Computed values

Within transition-state theory on rev-vdW-DF2//r2SCAN+rVV10, the reaction [C9H21NO3Si]H* + Hf(NMe2)4 → [C9H21NO3Si]Hf(NMe2)3* + HNMe2 (Hf(NMe2)4 = tetrakis(dimethylamido)hafnium) at a full inhibitor layer of (3-aminopropyl)triethoxysilane (bound by APTES → SiC9H22NO3* + H*; 1.7 per nm²), less one molecule per cell, on a-Si₃N₄ slab terminated by NH₂ (4.3 nm⁻²) and NH (4.3 nm⁻²) (1.16 nm² periodic slab, gas held at 10 Pa) (remark: not checked against measurements; its edge-sharing tetrahedra may be unusually reactive; one patch of a glass that a learned potential made; the slab has a lower form; with estimated vibrations) is found to have a log10(net TOF / s⁻¹) at 150 °C, without competing reactions of -17.2, a log10(net TOF / s⁻¹) at 250 °C, without competing reactions of -15.5 and a log10(net TOF / s⁻¹) at 350 °C, without competing reactions of -14.3.

The reaction [C5H7O2]* + Ru(cymene)(chd) → [C5H7O2]Ru(cymene)* + chd (Ru(cymene)(chd) = (1,3-cyclohexadiene)(p-cymene)ruthenium) at a full inhibitor layer of acetylacetone (enol) (bound by Hacac → C5H7O2* + ½ H2; 3.4 per nm²) on clean (100) surface of TiN (1.78 nm² periodic slab, gas held at 10 Pa) was studied in transition-state theory on r2SCAN+rVV10 (remark: not checked against measurements; from a constrained structure, not a true saddle; its electronic state is in doubt; the final products' energy is unknown; with estimated vibrations), where its log10(net TOF / s⁻¹) at 150 °C, without competing reactions equals -58.7, its log10(net TOF / s⁻¹) at 250 °C, without competing reactions equals -48.0 and its log10(net TOF / s⁻¹) at 350 °C, without competing reactions equals -40.6.

The reaction Ru(EtCp)2 → C14H17Ru* + H* (by C-H scission; Ru(EtCp)2 = bis(ethylcyclopentadienyl)ruthenium) at a full inhibitor layer of benzoic acid (bound by PhCOOH → C7H5O2* + ½ H2; 1.9 per nm²), less one molecule per cell, on bare ruthenium(0001) (1.57 nm² periodic slab, gas held at 10 Pa) was studied in transition-state theory on optB88-vdW//r2SCAN+rVV10 (remark: not checked against measurements; an unconfirmed saddle; no path to this product was searched; the inhibitors move aside, over an unknown barrier; with estimated vibrations), where its log10(net TOF / s⁻¹) at 150 °C, without competing reactions equals 0.1, its log10(net TOF / s⁻¹) at 250 °C, without competing reactions equals 2.5 and its log10(net TOF / s⁻¹) at 350 °C, without competing reactions equals 3.9.

HfCl4 adsorbed on a full inhibitor layer of octylphosphonic acid (bound by OctPO3H2 → PC8H18O3* + ½ H2; 5.4 per nm²), less one molecule per cell, on bare copper(111) (A = 1.48 nm² per cell) was studied in r2SCAN+rVV10 (remark: the reference layer relaxed to a lower form), where its minimum Hf(molecule)–H(inhibitor) distance equals 2.84 Å, its z(Hf, precursor) − z(top heavy atom, undisturbed layer) equals 2.6 Å and its Bader charge of the adsorbate equals 0.00 e.